First-principles data

reaction Ti(N(CH3)2)* → Ti(CH3NCH2)* + H* on Si/Ti-terminated Ti5Si3(0001) by harmonic transition-state theory on r2SCAN+rVV10//rev-vdW-DF2 (remark: the same calculation in rev-vdW-DF2 missed its lab check on barriers; run without spin, with rev-vdW-DF2's change with spin added; the program warned about an electronic state) => log10 of the forward rate coefficient in s⁻¹ at 200 °C 13.0, log10 of the forward rate coefficient in s⁻¹ at 300 °C 13.1, log10 of the forward rate coefficient in s⁻¹ at 400 °C 13.1, log10 of the reverse reaction rate per site in s⁻¹ at unit coverages and 300 °C -2.1